[ωB97X-D3(BJ)] gas-phase abstraction WH2Cp2 + O → WHCp2 + OH: W–H interatomic distance for the bond that reacts in the first reactant = 1.70 Å, Mayer bond order of the reacting W-H bond in the first reactant = 0.90, Hirshfeld atomic charge on tungsten in reactant 1 = 0.17 e
[ωB97X-D3(BJ)] the gas-phase ligand exchange WH3Br2 + SiH4 → WH4Br + SiH3Br: W–H internuclear separation for the new bond in the first-listed product = 1.68 Å, MBO of the newly formed W–H bond in product 1 = 0.95, Hirshfeld charge of W in the first product = 0.39 e, d(Si–Br) of the new bond in the second product = 2.21 Å, Mayer's bond order for the new silicon-bromine bond in the second-listed product = 1.13, q_Hirshfeld(Si) in product 2 = 0.31 e
[ωB97X-D3(BJ)] transition state of the gas-phase insertion WH2Cp2 + GeH2 → WH(GeH3)Cp2, S = 0 pathway: W-H distance (breaking bond) = 2.16 Å, Mayer bond order of the breaking W–H bond = 0.29, bond-forming W···Ge distance = 2.76 Å, Mayer bond index for the forming W-Ge bond = 0.77, bond-forming Ge···H distance = 1.65 Å, Mayer bond index for the forming Ge-H bond = 0.66